Simulation summary

- amorphous Al₂O₃ film on amorphous In₃GaZn₂O₈, Zn atom (bonded to 3 O at 1.84 to 2.02 Å; 3.5 Å from the defect's centre; 0.3 Å into the amorphous In3GaZn2O8 from the interface) at an In vacancy with added 2 H (charge -1; 2.0 Å into the amorphous In3GaZn2O8 from the interface) in a stack: HSE06 (remark: one small model of the interface) intrinsic-atomic-orbital (IAO) charge of Zn (ground state) 1.53 e
- a-Ga-Zn-O (cation ratio Ga:Zn = 5:1), O atom (bonded to 3 Ga; 3.24 Å from the defect) at interstitial H (charge -1; as a hydroxyl; nearest metals Ga at 2.3 Å, Ga at 2.5 Å, Ga at 2.6 Å, Zn at 2.7 Å and Ga at 2.9 Å): r²SCAN (remark: such values missed their lab check; a learned potential made the glass; metals trap two of the electrons) quadrupole coupling C_Q of ¹⁷O 4.44 MHz, field-gradient asymmetry η 0.76
- Si(110)–SiO₂ interface, interstitial H (charge +1; 0.1 Å into the amorphous SiO2 from the interface; nearest its centre are H at 0.0 Å, Si at 1.5 Å and O at 2.3 Å) in a stack: PBEsol on HSE06 geometries (remark: atoms' shifts narrowly missed their lab check; one small model of the interface) initial-state Si 2p binding-energy shift caused by the defect (one atom 3.5 Å from the defect's centre, the lower in value of 2 sorts there) 0.36 eV, initial-state Si 2p binding-energy shift caused by the defect (one atom 3.5 Å from the defect's centre, the higher in value of 2 sorts there) 0.44 eV
- amorphous oxide with a metal composition of In:Ga:Zn = 3:2:1, O atom (bonded to 2 In and 1 Ga; 3.37 Å from the defect) at an O vacancy (charge 0; the missing O was bonded to 1 In, 2 Ga and 1 Zn; nearest metals In at 1.6 Å, Ga at 1.6 Å, Ga at 2.7 Å, Zn at 3.1 Å and Ga at 3.2 Å): r²SCAN (remark: such values missed their lab check; a learned potential made the glass; the structure isn't a minimum in HSE06) quadrupole coupling C_Q of ¹⁷O 3.95 MHz, field-gradient asymmetry η 0.58